When cyclo[C(CHC)CHCHCHCH] adsorbed on Ru(0001) precovered with 3.9 O per nm² (1.02 nm² cell) is calculated with rev-vdW-DF2 (remark: the layer rearranges into a higher form than its reference, and a lower one may exist), the adsorbate net charge from Bader charge analysis is -0.71 e, the ΔΦ_ads is -0.71 eV and the highest harmonic vibrational frequency of the adsorbate is 3119 1/cm.